Simulation summary

| formula | case | theory | remark | result |
|---|---|---|---|---|
| β-Si3N4(0001) with 6.0 OH/nm² and 6.0 NH/nm² | reaction Ru(tmm)(CO)3 → Ru(tmm)(CO)2* + CO (Ru(tmm)(CO)3 = tricarbonyl(trimethylenemethane)ruthenium) at a full inhibitor layer of (dimethylamino)trimethylsilane (bound by SiMe3(NMe2) + H* → SiC3H9* + C2H7N; 2.0 per nm²), less one molecule per cell,, 1.50 nm² periodic slab model | optB88-vdW//r2SCAN+rVV10 | not checked against measurements; an unconfirmed saddle; the slab has a lower form | apparent barrier (transition state vs. separated reactants) 0.71 eV; activation barrier relative to the adsorbed state 1.55 eV; transition-state energy difference between the inhibited and uninhibited surfaces (inhibited − uninhibited, each at its best site) -0.23 eV |
| monoclinic HfO2(001) after amination, with bridge-bonded NH2 at 3.8 nm⁻² and bridge-bonded OH at 3.8 nm⁻² | C atom (in C5H7O2; bonded to O and 2 C; one of 2 alike) of reacted acetylacetone (enol) (split into C5H7O2 (on Hf) and H (on N)), surface concentration Γ = 0.95 nm⁻² | r2SCAN ΔSCF on r2SCAN+rVV10 geometries | not checked against measurements; the surface is metastable, as it has a lower form; other products may be lower; less sure, as electrons probably drifted into a level that the hole pulls down | ΔBE(C 1s) vs. C bound to O and 2 C in Hacac(g), with bonds of 1.25, 1.43 and 1.50 Å to heavy atoms -0.99 eV; final-state (screening) part of the C 1s shift (relative to C bonded to O and 2 C in gaseous Hacac, 1.25, 1.43 and 1.50 Å from its heavy neighbours) -1.68 eV |
| clean amorphous InGaZnO4 | C atom (bonded to 2 H, C and Al; C-C 1.54 Å, C-Al 1.95 Å) of intact adsorbed AlEt3, surface concentration Γ = 0.86 nm⁻² | PBEsol ΔSCF on r2SCAN+rVV10 geometries | its lab check passed, but had no case like this; one small patch, and a learned potential made the glass; at best metastable, as a reacted form is lower | C 1s core ionization energy (relative to the vacuum level of the surface with no adsorbate, calibrated using one experimental peak) 288.93 eV |
| reaction CH3NH* → CH2NH* + H* on Si-terminated ZrSi2(021) (axes c < a < b) | - | RPBE//rev-vdW-DF2 | not checked against measurements | reaction energy relative to isolated adsorbed species, without coadsorbate interactions 0.65 eV |
| bond scission step c-[C(CH3)(SiI3)CHCHCHCH]* → c-[C(CH3)(SiI2)CHCHCHCH]* + I* on the Sc/Si termination of ScSi(010) (lattice constants c < a < b) | - | rev-vdW-DF2 | this method missed its lab check; it probably has a faster way to split; no saddle, as the path falls straight to the products; a reactant or product has no intact minimum | highest energy on the proposed pathway, relative to the vapor-phase reactant -3.14 eV |
| the gas-phase insertion CrO2Cl2 + SiH2 → CrO2(SiH2Cl)Cl | - | ωB97X-D3(BJ) | - | length of the first reactant's chromium–chlorine bond undergoing reaction 2.11 Å; MBO of the reacting Cr–Cl bond in reactant 1 1.05; Hirshfeld charge of Cr in the first reactant 0.70 e |
| amorphous In-Zn oxide (In:Zn = 1:1) | Zn atom (bonded to 4 O; 2.55 Å from the defect) at interstitial H (charge -1; as H on metal; nearest metals Zn at 1.7 Å, In at 1.9 Å, Zn at 2.5 Å, Zn at 3.2 Å and In at 3.3 Å) | LAK on r2SCAN geometries | such values missed their lab check; a learned potential made the glass; usually not the lowest form at this charge | ⁶⁷Zn quadrupole coupling C_Q (eQV_zz/h) -17.4 MHz |
| reaction SiBr* → Br* + Si* on Si/Ti-terminated C54-TiSi2(131) (axes a < b < c) | - | rev-vdW-DF2 | - | d(Si–Br) at the transition state for the bond being cleaved 3.20 Å; imaginary frequency of the transition state (magnitude, rigid slab) 107 1/cm; net Bader charge of the adsorbate at the transition state -0.53 e; E_ZPE(TS) − E_ZPE(IS) -0.01 eV |
| amorphous SiO2 with a methylated surface, used as a model of SiOCH, having 2.8 Si-CH3 and 1.4 OH per square nanometer | reaction EtOH → OEt* + H* (by O-H scission, opening one of the surface's Si-O bonds; EtOH = ethanol), 1.45 nm² periodic slab model | ωB97M-V//r2SCAN+rVV10 with a CCSD(T) cluster correction | r2SCAN+rVV10 missed its lab check on barriers; one patch of a glass that a learned potential made; the slab may have a lower form | apparent barrier (transition state vs. separated reactants) 0.25 eV |
| otherwise clean Si(001)-2×1 with one Ge atom in the nearest like top site not bonded to the site | reaction H* + H* → H2(g) (recombinative desorption) at neighbouring atoms of two dimers in one row (Si-H and Si-H), 2.36 nm² simulation cell | RPBE//r2SCAN+rVV10 | not checked against measurements; a bare dimer is flat rather than buckled in some state | reaction energy to the separated products 1.35 eV; reaction energy ΔE before by-product desorption, products adsorbed 1.91 eV |
| 3R-molybdenum disulfide | Ni interstitial (Ni_{i}) | r2SCAN+rVV10 with HSE06 band edges | a lower state may be missing; such peaks were too low in GaN | peak emission energy Eem for electron capture at charge +1 (if radiative) 1.23 eV |
| bare Si(001)-2×1 surface with one C atom occupying the closest equivalent top-layer position that has no bond to the site | reaction PH3(g) → PH2* + H* (dissociative adsorption) at the two atoms of one dimer (bare Si and bare Si), 2.36 nm² simulation cell | transition-state theory on rev-vdW-DF2//r2SCAN+rVV10 | r2SCAN+rVV10 missed its lab check on barriers | log10(rate/s⁻¹) per free site from the gas at 1 Torr, 600 °C 4.6; log10(rate/s⁻¹) per free site from the gas at 1 Torr, 800 °C 4.2; log10(rate/s⁻¹) per free site from the gas at 1 Torr, 1000 °C 4.0; base-10 logarithm of the rate constant (s⁻¹) at 400 °C, with the adsorbed state as the initial state 8.1; base-10 logarithm of the rate constant (s⁻¹) at 600 °C, with the adsorbed state as the initial state 9.1; base-10 logarithm of the rate constant (s⁻¹) at 800 °C, with the adsorbed state as the initial state 9.8 |